| Formula | Case | Theory | Remark | Decimal log of the ratio of uptake rates on W(110) and on OH-terminated SiC at 150 °C | Decimal log of the ratio of uptake rates on W(110) and on OH-terminated SiC at 250 °C | Decimal log of the ratio of uptake rates on W(110) and on OH-terminated SiC at 350 °C |
|---|---|---|---|---|---|---|
| bare W(110) versus 4H-SiC(0001), with one OH on each top Si atom | initial uptake of tetrakis(dimethylamido)hafnium after the inhibitor aniline (100 Pa; a full layer wherever it stays), precursor at 10 Pa | transition-state theory on optB88-vdW//r2SCAN+rVV10 (no better than guessing on published processes) | r2SCAN+rVV10 missed its lab check on sticking probabilities; first steps on ideal surfaces, not a film's selectivity; this approach missed its lab check on selectivity; uptake on W(110) is rough; uptake on hydroxylated SiC may be too high | -4.1 | -5.4 | -5.2 |